Computed values

We ran r2SCAN+rVV10 on the reaction Si-O + H2O → Si-OH + H-O of one molecule with one Si-O bond in a-SiO<sub>2</sub> (one typical scissile bond of 1.63 Å in the bare host, first coordination shell of the Si to be attacked: 4 O, of the leaving O: 2 Si subtending 126°) (remark: a learned potential made the glass) and found that its Bader charge on the attacked Si atom is 3.26 e and its q<sub>Bader</sub>(leaving O) is -1.63 e.
We ran B2GP-PLYP-D3(BJ)//ωB97X-D3(BJ) on the gas-phase dissociative electron attachment e⁻ + SiFCl2Br → SiFClBr⁻ + Cl (remark: not checked against measurements) and found that its thermochemical onset at 0 K is 1.85 eV.
We ran DD-PBE0 on HSE06 geometries on a Ti–vacancy defect pair (Ti<sub>Si</sub>–Vac<sub>Si</sub>) in 4H-carborundum (space group P6<sub>3</sub>mc) (4H polytype, charge -3, spin 1/2, on the hexagonal site of Si and the quasi-cubic site of Si, about C1 symmetry, nucleus: Si with 4 C at 1.83 to 1.91 Å, 1.83 Å from the atom with the most spin, the lower in isotropic coupling's size of 2 such) and found that its Voronoi atomic spin population ρ is 0.011 electrons.
When the reaction N-H* + AlMe3 → N-AlMe2* + CH4 (first ligand exchange) on Si(100)-(2×1) with one Si–NH<sub>2</sub> and one Si–H on every dimer (same-side NH<sub>2</sub> ordering along the row) (in-plane supercell area of 1.18 nm²) is calculated with transition-state theory on RPBE//r2SCAN+rVV10 (remark: r2SCAN+rVV10 missed its lab check on barriers), the log10 surface reaction rate constant (s⁻¹, from the adsorbed state, 400 °C) is 6.4.
We ran r2SCAN with HSE06 band edges on a substitutional As impurity at the O site (As<sub>O</sub>) in monoclinic hafnium(IV) oxide (space group P2<sub>1</sub>/c) (at the 4e position with 3 Hf and 1 O nearest neighbours, average bond length 2.19 Å, under the growth conditions giving the lowest formation energy, Δμ(As) = -0.22 eV, Δμ(O) = -4.67 eV vs. the elemental references) (remark: an unsure finite-size correction; not checked against measurements) and found that its formation energy (charge +5, Fermi level at VBM) is -7.42 eV and its formation energy (charge +4, Fermi level at VBM) is -5.41 eV.
We ran HSE06//r2SCAN+rVV10 on the reaction HCl(g) → Cl(surface) + 1/2 H2(g) on monolayer MoS<sub>2</sub> with 11.5 × 10¹⁴ cm⁻² of adsorbed chlorine (surface area of 1.40 nm² per cell) (remark: not checked against measurements; a rebuilt layer, which a real surface needn't reach) and found that its ΔE<sub>r</sub> averaged over coverage from 0 to this value is 1.28 eV.
When the reaction Mo(CO)6 → MoC6O6(NH2)* (in which the surface's Si-N bond parts, with what it took from the surface in brackets) at a full inhibitor layer of acetic acid (bound by AcOH + NH2* → C2H3O2* + NH3; 4.3 per nm²) on a-Si<sub>3</sub>N<sub>4</sub> surface bearing 4.3 NH<sub>2</sub> groups and 4.3 NH groups per nm² (1.16 nm² slab cell, gas phase at 10 Pa) is calculated with transition-state theory on optB88-vdW//r2SCAN+rVV10 (remark: not checked against measurements; its edge-sharing tetrahedra may be unusually reactive; one patch of a glass that a learned potential made; the slab has a lower form; with estimated vibrations), the decadic logarithm of the rate coefficient in s⁻¹ for reaction out of the adsorbed state at 250 °C is -4.3.
When the initially clean wurtzite ZnO(10-10) surface after adsorption of 6.0 HF molecules per nm² (surface area of 1.34 nm² per cell) is calculated with r2SCAN+rVV10 (remark: a rebuilt layer, which a real surface needn't reach; from a provisional projection), the ICOHP(F-Zn), mean for added F bonded to 1 Zn is -1.83 eV and the avg. F-Zn bond order from ICOBI, added F on 1 Zn is 0.21.
We ran ωB97M-V//ωB97X-D3(BJ) on gaseous TaCl4 (name: tantalum tetrachloride) and found that its change in cation energy upon geometry optimization from the neutral structure is -0.51 eV.
When a single Ru adatom on Cu(100) with Zn in a quarter of its top layer is calculated with transition-state theory on r2SCAN+rVV10 (remark: not checked against measurements; the added element's arrangement is assumed), the surface-diffusion hop rate per path, lowest-barrier direction, 25 °C is 0.0055 s⁻¹, the surface-diffusion hop rate per path, lowest-barrier direction, 100 °C is 5.3 s⁻¹, the surface-diffusion hop rate per path, lowest-barrier direction, 250 °C is 13000 s⁻¹ and the surface-diffusion hop rate per path, lowest-barrier direction, 400 °C is 1e+06 s⁻¹.
When [In(H<sub>2</sub>O)<sub>6</sub>]³⁺ + C<sub>2</sub>H<sub>2</sub>N<sub>3</sub>⁻ ⇌ [In(C<sub>2</sub>H<sub>3</sub>N<sub>3</sub>)(OH)(H<sub>2</sub>O)<sub>4</sub>]²⁺ + H<sub>2</sub>O in water (ligand, in any protonation state: 1,2,3-triazole) is calculated with PBE0-D3(BJ)/SMD//B3LYP-D4 with 12 explicit outer waters (remark: the same calculation in ωB97M-V/SMD missed its lab check; the method's mean absolute error on like measurements is 2.2 log units), the log10 of the association constant at 25 °C is 7.5.
When a substitutional C impurity at the O site (C<sub>O</sub>) in magnesium monoxide (charge -1, spin 1/2, about D3d symmetry, nucleus: Mg with 5 O at 2.10 to 2.17 Å and 1 C at 2.11 Å, 2.11 Å from the atom with the most spin, mean of 6 alike) is calculated with DD-PBE0 on HSE06 geometries (remark: the isotropic part lacks core polarization), the isotropic hyperfine constant a(²⁵Mg) is -7.90 MHz and the magnesium-25 anisotropic HFCC b defined by A∥ = a<sub>iso</sub> + 2b is -1.36 MHz.